First-principles data

Q: What does DFT-LDA give for rhombohedral Co3O8P (R-3m) (P = 20 GPa)?
A: The density of states within about 0.4 eV of the Fermi level is 0.693 states/eV per atom, the spin polarisation near the Fermi level is -54.03 % and the largest spin moment on one atom is 0.502 μB.

Q: What does r²SCAN-L give for trigonal PbRu2S6 (P-31m) (remark: doubtful: it includes the strain energy of another functional's geometry)?
A: The energy of formation is -0.36 eV per atom.

Task: estimate the HSE06 hybrid DFT result for trigonal BiO3Sc (P-3m1).
Answer: computed smallest direct gap 2.998 eV

Q: What does DFT-LDA give for monoclinic C2CdN2S2 (C2/c)?
A: The computed smallest direct gap is 2.457 eV.

Q: What does DFT (PBEsol) give for orthorhombic NpPt (Cmcm) (+3% (001) biaxial strain)?
A: The net moment is 1.97 μB per atom.

Task: estimate the r²SCAN+rVV10 result for tetragonal Au5Cd4 (I4/mmm) (remark: doubtful: it includes the strain energy of another functional's geometry).
Answer: energy of formation -0.14 eV per atom

Task: estimate the MACE-MPA-0 (machine-learned potential) result for tetragonal Ba2O6PbTi (P4/mmm).
Answer: volume 14.8 Å³ per atom

Task: estimate the SevenNet-l3i5 (machine-learned potential) result for tetragonal Ca3N2NiO (P4/mmm) (remark: not the ground state; without LO-TO splitting).
Answer: top optical phonon 691 cm⁻¹

Task: estimate the MACE-MPA-0 (machine-learned potential) result for cubic AgPt7 (Fm-3m) (remark: without LO-TO splitting).
Answer: top optical phonon 197 cm⁻¹

Task: estimate the PET-OMat-S (machine-learned potential) result for Zr2Sn2FeCo (P4212).
Answer: elastic constant C44 58.47 GPa, Poisson's ratio (Hill average) 0.261, longitudinal speed of sound in a polycrystal 4.874 km/s, transverse speed of sound in a polycrystal 2.772 km/s and elastic Debye temperature 349.0 K

Q: What does HSE06 hybrid DFT give for monoclinic CoMoNi2Si4W (C2) (P = 16 GPa)?
A: The volume is 12.8 Å³ per atom.

Q: What does DD-r²SCANH give for tetragonal As2CK2 (I4/mmm)?
A: The computed smallest direct gap is 2.942 eV.

Q: What does HSE06+D3(BJ) give for tetragonal Nb5Se2 (I4/mmm) (remark: without LO-TO splitting)?
A: The top optical phonon is 265 cm⁻¹.

Task: estimate the DFT (PBEsol) result for Li3MgO (Pm-3m).
Answer: density of states within about 0.2 eV of the Fermi level 0.460 states/eV per atom

Task: estimate the HSE06 hybrid DFT result for CaMnWO6 (P312).
Answer: net moment 0.33 μB per atom

Task: estimate the HSE12s result for tetragonal AlAu6In (P4/mmm).
Answer: computed band gap 0.00 eV